Compound, Case, Functional, Remark, Result
wurtzite Al0.75Sc0.25N with B on 8.33% of the cation sites, "(0001) film at +2% biaxial strain, one quasi-random Al32Sc12B4N48 cell, uniform polarization reversal through the layered hexagonal structure", HSE06 on r2SCAN+rVV10 geometries, not checked against measurements, switching barrier 144.4 meV per formula unit
polar orthorhombic (Pca21) HfO₂ with Ca on 3.12% of the cation sites and compensating vacancies on 1.56% of the O sites, "stress-free, one Hf₃₁CaO₆₃ SQS, homogeneous ferroelectric reversal along the tetragonal-mediated path", r2SCAN+rVV10, not checked against measurements, "switching barrier 65.6 meV per formula unit; energy of the reversed state relative to the start, with the dopants left in place 17.1 meV per formula unit; spontaneous polarization (half the charge switched along c) 49.4 μC/cm²"
"polar orthorhombic (Pca21) HfO₂ with 12.5% Ce on the cation sites, the dopants filling adjacent cation planes in turn, normal to the b axis", "zero stress, Hf₂₈Ce₄O₆₄ supercell, homogeneous switching via Pbcm with O atoms crossing the cation planes", DFT-r2SCAN, not checked against measurements, "switching barrier 175.5 meV per formula unit; energy of the reversed state relative to the start, with the dopants left in place -0.2 meV per formula unit; spontaneous polarization (half the charge switched along c) 73.1 μC/cm²"
polar orthorhombic (Pca21) Hf₀.₅Zr₀.₅O₂ with Mg on 3.12% of the cation sites and compensating vacancies on 1.56% of the O sites, "(111)-oriented film at +3% epitaxial strain, biaxial, one Zr₁₆Hf₁₅MgO₆₃ special quasirandom structure, uniform switching through the Pbcm phase, oxygen ions passing through the cation planes", DFT (LDA), not checked against measurements, "switching barrier 160.1 meV per formula unit; energy of the reversed state relative to the start, with the dopants left in place -2.5 meV per formula unit; spontaneous polarization (half the charge switched along c) 72.2 μC/cm²"
"Pca21-phase ZrO₂ with Ce on 6.25% of cation sites, the Ce dopants taking adjacent cation planes normal to the polar phase's c axis in succession", "no applied stress, Zr₃₀Ce₂O₆₄ supercell, polarization reversed uniformly by way of the tetragonal phase", DFT (LDA), not checked against measurements, "switching barrier 23.7 meV per formula unit; energy of the reversed state relative to the start, with the dopants left in place 0.0 meV per formula unit; spontaneous polarization (half the charge switched along c) 53.0 μC/cm²"
wurtzite ZnO doped with 41.7% Be on the cation sites, "no applied stress, one quasirandom Zn₂₈Be₂₀O₄₈ supercell, single-domain homogeneous reversal by way of the h-BN-type structure", HSE06 on r2SCAN+rVV10 geometries, not checked against measurements, switching barrier 211.6 meV per formula unit
polar orthorhombic (Pca21) HfO2 with Mg on 3.12% of the cation sites and compensating vacancies on 1.56% of the O sites, "(111) film at -1% biaxial strain, one quasi-random Hf31MgO63 cell, uniform polarization reversal with the polar and spacer layers swapping roles", DFT-r2SCAN, not checked against measurements; another path to the same state is lower, switching barrier 67.3 meV per formula unit
wurtzite Al₀.₇₅Sc₀.₂₅N doped with 8.33% La on the cation sites, "(0001)-oriented film at +3% epitaxial strain, biaxial, one Al₃₂Sc₁₂La₄N₄₈ special quasirandom structure, uniform switching through the hexagonal layered (h-BN-type) phase", r2SCAN+rVV10, not checked against measurements, "switching barrier 177.5 meV per formula unit; energy of the reversed state relative to the start, with the dopants left in place 25.9 meV per formula unit; spontaneous polarization (half the charge switched along c) 92.8 μC/cm²"
wurtzite Al0.75Sc0.25N with In on 8.33% of the cation sites, "stress-free, one quasi-random Al32Sc12In4N48 cell, uniform polarization reversal through the layered hexagonal structure", r2SCAN+rVV10, not checked against measurements, "switching barrier 149.9 meV per formula unit; energy of the reversed state relative to the start, with the dopants left in place 9.8 meV per formula unit; spontaneous polarization (half the charge switched along c) 116.9 μC/cm²"
polar o-phase of ZrO₂ (Pca2_1) with Si substituting 6.25% of the cations and 1.56% of the O sites left vacant without charge compensation, "cell relaxed to zero stress, single Zr₃₀Si₂O₆₃ SQS, lowest-energy polarization inversion path found with no imposed uniformity, 32 f.u.", DFT-r2SCAN, not checked against measurements; the saddle is unconfirmed; a path that begins at a vacancy wasn't tried, switching barrier 87.5 meV per formula unit
wurtzite GaN doped with 8.33% Lu on the cation sites, "(0001) thin film, +3% epitaxial strain, one Ga₄₄Lu₄N₄₈ SQS supercell, lowest unconstrained path found for ferroelectric switching of 48 f.u.", DFT (LDA), not checked against measurements, switching barrier 91.8 meV per formula unit
polar orthorhombic (Pca21) ZrO₂ with Ba on 3.12% of the cation sites and compensating vacancies on 1.56% of the O sites, "(111)-oriented film at -1% epitaxial strain, biaxial, one Zr₃₁BaO₆₃ special quasirandom structure, uniform switching through the Pbcm phase, oxygen ions passing through the cation planes", DFT-r2SCAN, not checked against measurements, "switching barrier 130.1 meV per formula unit; energy of the reversed state relative to the start, with the dopants left in place -2.2 meV per formula unit; spontaneous polarization (half the charge switched along c) 63.4 μC/cm²"
"HfO₂:(Sc,F) in the polar Pca2₁ phase, 6.25% cation-site Sc and 3.12% anion-site F", "stress-free, one Hf₃₀Sc₂O₆₂F₂ SQS, homogeneous ferroelectric reversal along the tetragonal-mediated path", r2SCAN+rVV10, not checked against measurements, "switching barrier 88.1 meV per formula unit; energy of the reversed state relative to the start, with the dopants left in place 6.9 meV per formula unit; spontaneous polarization (half the charge switched along c) 51.2 μC/cm²"
wurtzite GaN doped with 33.3% Dy on the cation sites, "cell relaxed to zero stress, single Ga₃₂Dy₁₆N₄₈ SQS, lowest-energy polarization inversion path found with no imposed uniformity, 48 f.u.", DFT-r2SCAN, not checked against measurements, switching barrier 51.7 meV per formula unit
polar orthorhombic (Pca21) ZrO2 with Ge on 6.25% of the cation sites, "(001) film at 0% biaxial strain, one quasi-random Zr30Ge2O64 cell, uniform polarization reversal with the polar and spacer layers swapping roles", r2SCAN+rVV10, not checked against measurements, "switching barrier 15.8 meV per formula unit; energy of the reversed state relative to the start, with the dopants left in place 0.0 meV per formula unit; spontaneous polarization (half the charge switched along c) 42.9 μC/cm²"
polar Pca2₁ phase of ZrO₂ with 12.5 cat.% Sc and 12.5 cat.% Nb, "cell relaxed to zero stress, single Zr₂₄Sc₄Nb₄O₆₄ SQS, lowest-energy polarization inversion path found with no imposed uniformity, 32 f.u.", DFT (LDA), not checked against measurements, switching barrier 35.2 meV per formula unit
polar orthorhombic (Pca21) Hf₀.₅Zr₀.₅O₂ with Er on 12.5% of the cation sites and compensating vacancies on 3.12% of the O sites, "mechanically free, single SQS configuration Hf₁₄Zr₁₄Er₄O₆₂, uniform polarization flip, spacer layers turn polar and polar layers turn into spacers", HSE06 on r2SCAN+rVV10 geometries, not checked against measurements, switching barrier 38.1 meV per formula unit
wurtzite Al0.67Sc0.33N with In on 16.7% of the cation sites, "stress-free, one quasi-random Al24Sc16In8N48 cell, lowest unconstrained path found for polarization reversal in 48 formula units", DFT (LDA), not checked against measurements, switching barrier 72.2 meV per formula unit
polar Pca2₁ phase of ZrO₂ with 12.5 cat.% La and 12.5 cat.% Ta, "stress-free, one Zr₂₄La₄Ta₄O₆₄ SQS, homogeneous ferroelectric reversal along the tetragonal-mediated path", r2SCAN+rVV10, not checked against measurements; the polar phase is strongly distorted, "switching barrier 20.1 meV per formula unit; energy of the reversed state relative to the start, with the dopants left in place -0.9 meV per formula unit; spontaneous polarization (half the charge switched along c) 38.3 μC/cm²"
wurtzite AlN doped with 4.17% B on the cation sites, "(0001)-oriented film at +1% epitaxial strain, biaxial, one Al₄₆B₂N₄₈ special quasirandom structure, uniform switching through the hexagonal layered (h-BN-type) phase", DFT-r2SCAN, not checked against measurements, "switching barrier 362.4 meV per formula unit; energy of the reversed state relative to the start, with the dopants left in place 0.0 meV per formula unit"
polar orthorhombic (Pca21) Hf0.5Zr0.5O2 with Ga on 3.12% of the cation sites and Ta on 3.12% of the cation sites, "stress-free, one quasi-random Hf15Zr15GaTaO64 cell, lowest unconstrained path found for polarization reversal in 32 formula units", DFT-r2SCAN, not checked against measurements, switching barrier 40.1 meV per formula unit
"polar orthorhombic (Pca21) HfO2 with Y on 6.25% of the cation sites, Ce on 3.12% of the cation sites and compensating vacancies on 1.56% of the O sites", "stress-free, one quasi-random Hf29Y2CeO63 cell, uniform polarization reversal with oxygen crossing the cation planes, through Pbcm", DFT-r2SCAN, not checked against measurements, "switching barrier 171.0 meV per formula unit; energy of the reversed state relative to the start, with the dopants left in place 14.9 meV per formula unit; spontaneous polarization (half the charge switched along c) 69.7 μC/cm²"
polar orthorhombic (Pca21) ZrO₂ with Ca on 3.12% of the cation sites and compensating vacancies on 1.56% of the O sites, "(111) thin film, +2% epitaxial strain, one Zr₃₁CaO₆₃ SQS supercell, lowest unconstrained path found for ferroelectric switching of 32 f.u.", DFT-r2SCAN, not checked against measurements, switching barrier 13.6 meV per formula unit
polar orthorhombic (Pca21) ZrO₂ with Mg on 6.25% of the cation sites and compensating vacancies on 3.12% of the O sites, "mechanically free, single SQS configuration Zr₃₀Mg₂O₆₂, uniform polarization flip, spacer layers turn polar and polar layers turn into spacers", DFT-r2SCAN, not checked against measurements, "switching barrier 28.2 meV per formula unit; energy of the reversed state relative to the start, with the dopants left in place 24.1 meV per formula unit; spontaneous polarization (half the charge switched along c) 41.0 μC/cm²"
wurtzite-structure GaN containing 4.17 at.% magnesium and 2.08 at.% niobium relative to total cations, "cell relaxed to zero stress, single Ga₄₅Mg₂NbN₄₈ SQS, lowest-energy polarization inversion path found with no imposed uniformity, 48 f.u.", DFT-r2SCAN, not checked against measurements, switching barrier 109.7 meV per formula unit
polar Pca2₁ phase of HfO₂ with 3.12 cat.% Y and 3.12 cat.% Nb, "cell relaxed to zero stress, single Hf₃₀YNbO₆₄ SQS, lowest-energy polarization inversion path found with no imposed uniformity, 32 f.u.", DFT (LDA), not checked against measurements, switching barrier 57.0 meV per formula unit
polar Pca2₁ phase of HfO₂ with 12.5 cat.% La and 12.5 cat.% Ta, "cell relaxed to zero stress, single Hf₂₄La₄Ta₄O₆₄ SQS, lowest-energy polarization inversion path found with no imposed uniformity, 32 f.u.", r2SCAN+rVV10, not checked against measurements; the polar phase is strongly distorted; the saddle is unconfirmed, switching barrier 4.2 meV per formula unit
polar orthorhombic (Pca21) ZrO2 with Mg on 3.12% of the cation sites and compensating vacancies on 1.56% of the O sites, "(001) film at -2% biaxial strain, one quasi-random Zr31MgO63 cell, uniform polarization reversal through the tetragonal structure", r2SCAN+rVV10, not checked against measurements, "switching barrier 33.8 meV per formula unit; energy of the reversed state relative to the start, with the dopants left in place 10.0 meV per formula unit; spontaneous polarization (half the charge switched along c) 55.6 μC/cm²"
polar Pca2₁ phase of Hf₀.₅Zr₀.₅O₂ with 12.5 cat.% Lu and 12.5 cat.% Ta, "σ = 0, Hf₁₂Zr₁₂Lu₄Ta₄O₆₄ SQS (one configuration), homogeneous P reversal through Pbcm, O anions traversing the metal planes", DFT-r2SCAN, not checked against measurements, "switching barrier 154.6 meV per formula unit; energy of the reversed state relative to the start, with the dopants left in place -0.2 meV per formula unit; spontaneous polarization (half the charge switched along c) 68.6 μC/cm²"
"Pca2_1 ZrO₂:(Gd,Sc) with 6.25% Gd and 6.25% Sc on the cation sublattice and 3.12% charge-compensating V_O on the O sublattice", "mechanically free, single SQS configuration Zr₂₈Gd₂Sc₂O₆₂, uniform polarization flip, spacer layers turn polar and polar layers turn into spacers", HSE06 on r2SCAN+rVV10 geometries, not checked against measurements; a more distorted form of the stress-free polar phase is lower, switching barrier 19.3 meV per formula unit
wurtzite GaN doped with 4.17% B on the cation sites, "no applied stress, one quasirandom Ga₄₆B₂N₄₈ supercell, single-domain homogeneous reversal by way of the h-BN-type structure", DFT-PBEsol, not checked against measurements, "switching barrier 453.5 meV per formula unit; energy of the reversed state relative to the start, with the dopants left in place 0.0 meV per formula unit"
polar orthorhombic (Pca21) ZrO₂ with Sr on 3.12% of the cation sites and compensating vacancies on 1.56% of the O sites, "ε = +3% (biaxial), (001) film, Zr₃₁SrO₆₃ SQS supercell, uniform P reversal, spacer and polar layers trading places", r2SCAN+rVV10, not checked against measurements; the path passes a structure below both polar states, switching barrier 10.7 meV per formula unit